{"compound": "Sn₂SSe", "space_group": "Pmn2₁", "method": "rev-vdW-DF2", "formation energy per atom [eV/atom]": -0.53}
{"compound": "Sn₃GeO₈", "space_group": "C2/m", "method": "DFT-PBEsol", "calculated E_g^dir [eV]": 0.877}
{"compound": "ZnMn2Se4", "space_group": "Fd-3m", "method": "SevenNet-0 (machine-learned potential)", "cell volume per atom [Å3/atom]": 21.8}
{"compound": "CdHgBr₄", "space_group": "C2/m", "system": "constrained to the CdHgCl₄ lattice", "method": "PBE+D3(BJ)", "electron effective mass m* [m_0]": 0.23}
{"compound": "BaCaMg₄As₄", "space_group": "P2/m", "system": "(001) biaxial strain, ε_∥ = -2.4%, ε_⊥ = 0", "method": "DFT-PBEsol", "remark": "doubtful", "ε_s": 15.5}
{"compound": "nickel(II) bromide", "space_group": "R3̄m", "method": "DFT-PBE", "net spin moment [μ_B/atom]": 0.67}
{"compound": "MoSi4C5", "space_group": "P3m1", "system": "+2.4% uniaxial strain along [11-20]", "method": "GFN1-xTB (tight binding)", "mean density of states in a window of roughly ±0.2 eV centred on E_F [states/eV per atom]": 0.300, "strain energy E_s [meV atom⁻¹]": 5.588, "σ (uniaxial, tension positive) [GPa]": 6.497}
{"compound": "TiNbO₄", "space_group": "I4̄m2", "system": "ε_biax = +0.8% in the (001) plane", "method": "DFT-PBEsol", "calculated E_gap [eV]": 0.00}
{"compound": "La₂RuBiO₆", "space_group": "Fm3̄m", "method": "DFT (LDA)", "density [g/cm^3]": 8.089, "average distance from each atom to its closest neighbor [angstrom]": 2.159, "lattice constant a [angstrom]": 8.250, "mean distance between the bismuth site and the 6 closest atoms [angstrom]": 2.187}
{"compound": "In3AsSb2", "space_group": "I-4m2", "method": "PBE0", "remark": "doubtful: the run may have ended in a false, metastable or unconverged electronic or spin state", "calculated E_g^dir [eV]": 0.328}
{"compound": "CdZnSeTe", "space_group": "R3m", "system": "constrained to the MgZnSeTe lattice", "method": "DFT-PBEsol", "remark": "without LO-TO splitting", "highest-frequency Γ mode without LO–TO splitting [1/cm]": 217}
{"compound": "AgAu2N", "space_group": "P4/mmm", "system": "+0.5% biaxial strain in the (001) plane", "method": "PET-OMat-S (machine-learned potential)", "remark": "without LO-TO splitting", "highest-frequency Γ mode without LO–TO splitting [1/cm]": 456}
{"compound": "Zn2STe", "space_group": "R3m", "system": "+0.75% uniaxial strain along [0001]", "method": "MACE-MPA-0 (machine-learned potential)", "cell volume per atom [Å3/atom]": 24.8}
{"compound": "trisodium vanadate", "space_group": "Pmn2₁", "method": "PBE+U", "cell volume per atom [Å3/atom]": 15.5}
{"compound": "Ge₂SbBiTe₅", "space_group": "P3m1", "method": "r2SCAN+rVV10", "formation energy per atom [eV/atom]": -0.12}
{"compound": "Ni₃Cd₃AlAs", "space_group": "Pmm2", "system": "P = 5 GPa", "method": "DFT-PBE", "mean density of states in a window of roughly ±0.2 eV centred on E_F [states/eV per atom]": 0.382}
{"compound": "Mg₃ZrSn₂O₉", "space_group": "P3̄m1", "method": "DFT-PBE", "density [g/cm^3]": 4.368, "average distance from each atom to its closest neighbor [angstrom]": 2.069, "lattice constant a [angstrom]": 5.760, "c-axis length [angstrom]": 7.217, "mean distance between the magnesium site and the 12 closest atoms [angstrom]": 2.819}
{"compound": "Fe₂CoNi", "space_group": "I4/mmm", "method": "DFT-r2SCAN", "net spin moment [μ_B/atom]": 1.94}
{"compound": "2H-BaMnO3", "space_group": "P63/mmc", "system": "-2% biaxial strain in the (10-10) plane", "method": "SevenNet-0 (machine-learned potential)", "remark": "not the ground state", "strain energy E_s [meV atom⁻¹]": 6.154, "half-trace of the in-plane stress tensor (compression negative) [GPa]": -3.511}
{"compound": "hexagonal close-packed platinum", "method": "MS2", "remark": "doubtful", "density of states at the Fermi level [states/eV per atom]": 1.419, "structural energy difference ΔE relative to the fcc phase [meV atom⁻¹]": 58.35}
{"compound": "3C-silicon carbide", "method": "DFT-r2SCAN", "relative total energy (P63mc phase taken as zero) [meV atom⁻¹]": 0.13}
{"compound": "Lu₃InN₄", "space_group": "C2/c", "method": "r2SCAN+rVV10", "remark": "doubtful: it includes the strain energy of another functional's geometry", "configurational energy relative to the ordered C2/m structure containing 42% unlike pairs [meV atom⁻¹]": -0.339}
{"compound": "Bi2ScFeO6", "space_group": "R3", "system": "+1% biaxial strain in the (11-20) plane", "method": "DFT-PBEsol", "maximum atom-resolved spin moment [μ_B]": 3.939, "strain energy E_s [meV atom⁻¹]": 1.037, "half-trace of the in-plane stress tensor (compression negative) [GPa]": 1.527}
{"compound": "GaAl₄As₅", "space_group": "R3m", "method": "DFT-PBEsol", "harmonic average of the effective mass of holes over crystal directions [m_0]": 0.195}